Compound & System & Method & Remark & Result \\
\hline
aqueous reaction of water with Si(OH)$_3$-NHSiH$_3$ (a model cluster for silicon nitride) that breaks the Si–N bond with the help of H$_2$PO$_4$⁻ & explicit solvation by 3 further H2O, 1 mol dm⁻³ etchant, associative mechanism as an alternative to the lowest route found & ωB97M-V/C-PCM//B3LYP-D4 & this method missed its lab check; ωB97M-V's Si-N barriers are far below those from measured etch rates & Gibbs energy barrier at 25 °C (largest rise from the reactants or any minimum reached first) 74.9 kJ/mol \\
aqueous cleavage of the Hf-O bond of Hf(OH)3-OAl(OH)2(H2O) (a cluster model of doped or mixed HfO2) by H2O2 (keeping its O-O bond) & 3 extra explicit H2O, [etchant] = 1 M, incoming ligand coordinates to the metal first & ωB97M-V/SMD//B3LYP-D4 & this method missed its lab check; the metal has fewer neighbors than in many solids, so may react far more easily than its film; the metal may hold too few waters; ωB97M-V's barriers on metals are below measured ones; forms with a further bridge, which can be much lower, were left out & Gibbs energy barrier at 25 °C (largest rise from the reactants or any minimum reached first) 50.4 kJ/mol; log10 of the Eyring rate per bond in s⁻¹ (25 °C, 1 mol/L of etchant) 4.0 \\